{"compound": "monoclinic Ca6Se3O2", "space_group": "C2/m", "system": "(001)-plane biaxial strain: -0.5%", "method": "PBEsol", "lowest zone-centre optic mode frequency (negative when imaginary) [cm-1]": 76.64}
{"compound": "rhombohedral ScGaZnO4", "space_group": "R3m", "system": "using the InGaZnO4 cell parameters", "method": "TASK", "calculated bandgap energy [eV]": 3.75}
{"compound": "monoclinic ordered Sr0.5Ba0.5O2", "space_group": "C2", "system": "using the SrCaO4 cell parameters", "method": "HSE06+BSE", "lowest direct exciton binding energy [eV]": 1.016, "refractive index n at 589 nm with electron-hole interaction": 1.928}
{"compound": "rhombohedral YAsO3", "space_group": "R3m", "method": "LDA", "E_f [eV atom⁻¹]": -2.66}
{"compound": "tetragonal Zn2SnGeAs4", "space_group": "I-4", "method": "HLE16", "harmonic mean of the directional hole effective masses [m_e]": 0.121}
{"compound": "orthorhombic Zr2TaRu6In3", "space_group": "Cmmm", "method": "N12", "calculated bandgap energy [eV]": 0.00}
{"compound": "trigonal Ge3Si2C", "space_group": "P3m1", "system": "(10-10)-plane biaxial strain: +0.5%", "method": "SevenNet-0 (machine-learned potential)", "lowest zone-centre optic mode frequency (negative when imaginary) [cm-1]": 70.96}
{"compound": "rhombohedral ordered Mg0.8Zn0.2Se", "space_group": "R3m", "system": "at 6 GPa", "method": "PBEsol", "lowest zone-centre optic mode frequency (negative when imaginary) [cm-1]": 22.41, "average electronic part of the relative permittivity": 5.234, "n_avg (long-wavelength limit, mean over directions)": 2.288, "refractive index difference ne − no": -0.035}